{"compound": "HfZrO4", "space_group": "#7", "system": "complex formed by C on the O site and Ti on the Hf site, polar orthorhombic phase, Hf and Zr in alternate (001) planes, charge +1, spin 1/2, on the O site with 2 Hf and 1 Zr at a mean 2.11 Å, about C1 symmetry, nucleus: O with 1 C at 1.38 Å, 1 Ti at 1.98 Å and 1 Zr at 2.27 Å, 1.38 Å from the atom with the most spin", "method": "HSE06", "remark": "this charge is never the stable one", "smallest-magnitude principal value of the ¹⁷O hyperfine tensor [MHz]": 7.27, "oxygen-17 hyperfine interaction tensor eigenvalue with the middle absolute value [MHz]": 10.6, "¹⁷O HFC principal value A_ii (greatest in magnitude) [MHz]": -70.0, "core correction A_1c to the ¹⁷O Fermi-contact hyperfine coupling [MHz]": 22.2}
{"compound": "monoclinic HfO2", "space_group": "#14", "system": "complex formed by Mg on the Hf site and Ti on the Hf site, charge -1, spin 1/2, about C1 symmetry, nucleus: O with 2 Hf at 2.01 to 2.02 Å and 1 Mg at 2.09 Å, 2.7 Å from the atom with the most spin", "method": "HSE06", "remark": "this charge is never the stable one", "smallest-magnitude principal value of the ¹⁷O hyperfine tensor [MHz]": -0.07, "oxygen-17 hyperfine interaction tensor eigenvalue with the middle absolute value [MHz]": 0.13, "¹⁷O HFC principal value A_ii (greatest in magnitude) [MHz]": -22.7, "core correction A_1c to the ¹⁷O Fermi-contact hyperfine coupling [MHz]": 6.20}
{"compound": "monoclinic ZrO2", "system": "complex formed by Si on the Zr site and Ta on the Zr site, charge 0, spin 1/2, about C1 symmetry, nucleus: O with 1 Si at 1.66 Å and 2 Zr at 2.14 to 2.20 Å, 1.66 Å from the atom with the most spin", "method": "HSE06", "remark": "this charge is never the stable one", "smallest-magnitude principal value of the ¹⁷O hyperfine tensor [MHz]": -55.2, "oxygen-17 hyperfine interaction tensor eigenvalue with the middle absolute value [MHz]": -56.7, "¹⁷O HFC principal value A_ii (greatest in magnitude) [MHz]": -82.2, "core correction A_1c to the ¹⁷O Fermi-contact hyperfine coupling [MHz]": 5.53}
{"compound": "bixbyite In2O3", "space_group": "Ia-3", "system": "Mg on In's site next to N on O's site, charge +2, spin 1, on the In site with 6 O at a mean 2.19 Å, about C1 symmetry, nucleus: O with 1 N at 1.26 Å and 1 Mg at 2.16 Å, 1.26 Å from the atom with the most spin", "method": "HSE06", "smallest-magnitude principal value of the ¹⁷O hyperfine tensor [MHz]": 25.9, "oxygen-17 hyperfine interaction tensor eigenvalue with the middle absolute value [MHz]": -49.9, "¹⁷O HFC principal value A_ii (greatest in magnitude) [MHz]": -52.4, "core correction A_1c to the ¹⁷O Fermi-contact hyperfine coupling [MHz]": 41.6}
{"compound": "beta-Ga2O3", "space_group": "C2/m", "system": "Li on Ga's site next to N on O's site, charge 0, spin 1/2, on the O site with 3 Ga at a mean 1.91 Å and the Ga site with 6 O at a mean 2.00 Å, about C1 symmetry, nucleus: O with 3 Ga at 1.83 to 1.99 Å, 2.63 Å from the atom with the most spin", "method": "HSE06", "smallest-magnitude principal value of the ¹⁷O hyperfine tensor [MHz]": -2.96, "oxygen-17 hyperfine interaction tensor eigenvalue with the middle absolute value [MHz]": -3.24, "¹⁷O HFC principal value A_ii (greatest in magnitude) [MHz]": -14.9, "core correction A_1c to the ¹⁷O Fermi-contact hyperfine coupling [MHz]": 2.90}
{"compound": "theta-Al2O3", "space_group": "#12", "system": "complex formed by Mg on the Al site and Mg on the Al site, charge 0, spin 1, on the Al site with 6 O at a mean 1.93 Å and the Al site with 6 O at a mean 1.93 Å, about Ci symmetry, nucleus: O with 2 Al at 1.82 to 1.96 Å and 1 Mg at 2.13 Å, with the most spin, mean of 2 alike", "method": "HSE06", "smallest-magnitude principal value of the ¹⁷O hyperfine tensor [MHz]": 35.3, "oxygen-17 hyperfine interaction tensor eigenvalue with the middle absolute value [MHz]": 35.5, "¹⁷O HFC principal value A_ii (greatest in magnitude) [MHz]": -147, "core correction A_1c to the ¹⁷O Fermi-contact hyperfine coupling [MHz]": 51.0}
{"compound": "low quartz (SiO2)", "system": "complex formed by C on the Si site and Zr on the Si site, charge -1, spin 1/2, about C1 symmetry, nucleus: O with 1 C at 1.37 Å and 1 Si at 1.62 Å, 1.37 Å from the atom with the most spin", "method": "HSE06", "remark": "a lower, rearranged state exists", "smallest-magnitude principal value of the ¹⁷O hyperfine tensor [MHz]": 9.73, "oxygen-17 hyperfine interaction tensor eigenvalue with the middle absolute value [MHz]": 10.4, "¹⁷O HFC principal value A_ii (greatest in magnitude) [MHz]": -35.6, "core correction A_1c to the ¹⁷O Fermi-contact hyperfine coupling [MHz]": 10.8}
{"compound": "zircon-type HfSiO4", "system": "complex formed by La on the Hf site and a missing O atom, charge 0, spin 1/2, about Cs symmetry, nucleus: O with 1 Si at 1.61 Å and 2 Hf at 2.21 to 2.25 Å, 1.61 Å from the atom with the most spin", "method": "HSE06", "remark": "this charge is never the stable one", "smallest-magnitude principal value of the ¹⁷O hyperfine tensor [MHz]": -43.0, "oxygen-17 hyperfine interaction tensor eigenvalue with the middle absolute value [MHz]": -44.4, "¹⁷O HFC principal value A_ii (greatest in magnitude) [MHz]": -86.1, "core correction A_1c to the ¹⁷O Fermi-contact hyperfine coupling [MHz]": 10.3}
{"compound": "MgO", "system": "complex formed by B on the Mg site and Na on the Mg site, charge +1, spin 1/2, about C1 symmetry, nucleus: O with 6 Mg at 2.10 to 2.17 Å, 2.68 Å from the atom with the most spin", "method": "HSE06", "smallest-magnitude principal value of the ¹⁷O hyperfine tensor [MHz]": 4.22, "oxygen-17 hyperfine interaction tensor eigenvalue with the middle absolute value [MHz]": 4.28, "¹⁷O HFC principal value A_ii (greatest in magnitude) [MHz]": -62.7, "core correction A_1c to the ¹⁷O Fermi-contact hyperfine coupling [MHz]": 18.8}